First-principles data

crystal	space group	functional	lowest optical phonon at the zone centre (negative if imaginary) [cm⁻¹]
hexagonal ordered CdS0.5Se0.5	P63mc	PET-MAD-S 1.6 (machine-learned potential)	27.15